First-principles data

Within r2SCAN on HSE06 geometries, Ti on Mg's site next to a vacancy of O in MgO in Fm-3m (charge 0, spin 1, about C4v symmetry, nucleus: Ti with 5 O at 2.14 to 2.27 Å, part of the defect and with the most spin) (remark: transition-metal guests' couplings missed their lab check; the orbital term is left out, and may be large; in a test radical the isotropic part was over 25% off the all-electron value) is found to have an axial ⁴⁷Ti hyperfine coupling b (A∥ = a + 2b) of -7.09 MHz.
Within hybrid DFT (HSE06), Ti_{Hf}-Zr_{Hf} in monoclinic hafnium(IV) oxide (charge -1, spin 1/2, about C1 symmetry, nucleus: Ti with 7 O at 2.03 to 2.32 Å, part of the defect and with the most spin) (remark: transition-metal guests' couplings missed their lab check; the orbital term is left out, and may be large) is found to have an axial ⁴⁷Ti hyperfine coupling b (A∥ = a + 2b) of 17.0 MHz.
Within PBEsol on HSE06 geometries, P_{Si}-Ti_{Hf} in hafnon (hafnium(IV) silicate) (charge 0, spin 1/2, about C2v symmetry, nucleus: Ti with 8 O at 2.08 to 2.63 Å, part of the defect and with the most spin) (remark: transition-metal guests' couplings missed their lab check; the orbital term is left out, and may be large) is found to have an axial ⁴⁷Ti hyperfine coupling b (A∥ = a + 2b) of 17.5 MHz.
Within DD-PBE0 on HSE06 geometries, Ti_{Hf}-H_{i} in ordered Hf0.5Zr0.5O2 in #7 (polar orthorhombic phase, Hf and Zr in alternate (001) planes, charge 0, spin 1/2, about C1 symmetry, nucleus: Ti with 7 O at 2.08 to 2.36 Å and 1 H at 2.30 Å, part of the defect and with the most spin) (remark: transition-metal guests' couplings missed their lab check; the orbital term is left out, and may be large) is found to have an axial ⁴⁷Ti hyperfine coupling b (A∥ = a + 2b) of 17.5 MHz.